Simulation summary

magnesium substituting for aluminum at the 180-degree domain wall on (10-10) in wurtzite AlN, zigzag IDB*, -2% biaxial strain perpendicular to c, q = -1, 92 Å² of wall per defect, moving wall constrained to stay flat
functional: r2SCAN+rVV10
remark: not checked against measurements; uncorrected for its images' field, which can attract the wall
migration barrier for the domain-wall step through the defect, easier direction: 3.739 eV
activation energy for the domain wall to step through the defect (harder direction): 3.938 eV
overall migration barrier of the domain wall past the defect in the easier direction: 3.943 eV
largest overall uphill energy for the domain wall to get past the defect, harder of the two directions: 3.949 eV

Ti on the Hf sublattice at the 180° domain boundary on (100) in polar orthorhombic HfO2 (Pca2_1, No. 29), with the tetragonal pattern reversed and the polar layers in register, charge 0, defect at (0, 0, 0) of the non-polar parent's cell, one defect per 51 Å² of wall, wall moving with oxygen crossing the cation plane
functional: HSE06 on r2SCAN+rVV10 geometries
remark: not checked against measurements
migration barrier for the domain-wall step through the defect, easier direction: 0.015 eV
activation energy for the domain wall to step through the defect (harder direction): 0.152 eV
overall migration barrier of the domain wall past the defect in the easier direction: 0.254 eV
largest overall uphill energy for the domain wall to get past the defect, harder of the two directions: 0.291 eV
clean-wall barrier for an equal wall area: 0.097 eV

V_Al–O_N at the 180° (11-20) DW in w-AlN, armchair inversion DW, two-site defect carrying charge -2 at (0.333, 0.667, 0) and (0.333, 0.667, -0.5) in the high-symmetry nonpolar cell, 1 per 107 Å² of DW, motion in the flat-wall approximation
functional: PBEsol on r2SCAN+rVV10 geometries
remark: not checked against measurements; the defect partly reverses its neighbours; uncorrected for its images' field, which can attract the wall
migration barrier for the domain-wall step through the defect, easier direction: 0.821 eV
activation energy for the domain wall to step through the defect (harder direction): 1.155 eV
overall migration barrier of the domain wall past the defect in the easier direction: 2.143 eV
largest overall uphill energy for the domain wall to get past the defect, harder of the two directions: 2.981 eV

yttrium substituting for aluminum at the 180-degree domain wall on (21-30) in wurtzite AlN, kinked IDB* (one kink per 2½ cells) advancing by kink motion, -2% biaxial strain in the plane normal to the polar axis, defect charge 0, wall area per defect 81 Å²
functional: HSE06 on r2SCAN+rVV10 geometries
remark: not checked against measurements
migration barrier for the domain-wall step through the defect, easier direction: 0.991 eV
activation energy for the domain wall to step through the defect (harder direction): 1.038 eV
overall migration barrier of the domain wall past the defect in the easier direction: 1.442 eV
largest overall uphill energy for the domain wall to get past the defect, harder of the two directions: 1.478 eV
clean-wall barrier for an equal wall area: 1.235 eV

Hf in place of Al at the 180° domain wall on (21-30) in wurtzite AlN, an IDB* with a kink every 2½ cells, whose step moves those kinks, at +2% biaxial strain across the polar axis, charge +1, one defect per 82 Å² of wall
functional: r2SCAN+rVV10
remark: not checked against measurements; uncorrected for its images' field, which can attract the wall
migration barrier for the domain-wall step through the defect, easier direction: 0.583 eV
activation energy for the domain wall to step through the defect (harder direction): 0.590 eV
overall migration barrier of the domain wall past the defect in the easier direction: 0.948 eV
largest overall uphill energy for the domain wall to get past the defect, harder of the two directions: 0.955 eV

V_O point defect at the 180° DW on (010) in o-HfO2 (Pca2_1), Pbca-like wall, tetragonal mode reversed, polar layers in registry, charge state 0, defect at (0.25, 0.75, 0.25) in the nonpolar parent cell, 3-fold coordinated O site, one defect per 106 Å² of wall, wall motion with O passing through the cation plane
functional: HSE06 on r2SCAN+rVV10 geometries
remark: not checked against measurements
migration barrier for the domain-wall step through the defect, easier direction: 1.477 eV
activation energy for the domain wall to step through the defect (harder direction): 1.527 eV
overall migration barrier of the domain wall past the defect in the easier direction: 1.755 eV
largest overall uphill energy for the domain wall to get past the defect, harder of the two directions: 1.763 eV
clean-wall barrier for an equal wall area: 1.720 eV

niobium substituting for gallium at the 180-degree domain wall on (10-10) in wurtzite GaN, IDB* zigzag inversion boundary, net charge +2 on the defect, defect density on the wall 1 per 99 Å², wall moving as a whole flat front
functional: PBEsol on r2SCAN+rVV10 geometries
remark: not checked against measurements; uncorrected for its images' field, which can attract the wall
migration barrier for the domain-wall step through the defect, easier direction: 2.587 eV
activation energy for the domain wall to step through the defect (harder direction): 2.767 eV
overall migration barrier of the domain wall past the defect in the easier direction: 3.505 eV
largest overall uphill energy for the domain wall to get past the defect, harder of the two directions: 3.547 eV

F in place of O at the 180° domain wall on (010) in polar orthorhombic (Pca21) Hf0.5Zr0.5O2, with the tetragonal pattern reversed and the polar layers in register, which is locally Pbca, cations ordered in planes that alternate along c, charge +1, defect at (0.25, 0.25, 0.25) of the non-polar parent's cell, 4-fold O site, one defect per 53 Å² of wall, wall moving with oxygen crossing the cation plane
functional: HSE06 on r2SCAN+rVV10 geometries
remark: not checked against measurements; uncorrected for its images' field, which can attract the wall
migration barrier for the domain-wall step through the defect, easier direction: 0.938 eV
activation energy for the domain wall to step through the defect (harder direction): 0.980 eV
overall migration barrier of the domain wall past the defect in the easier direction: 0.990 eV
largest overall uphill energy for the domain wall to get past the defect, harder of the two directions: 0.999 eV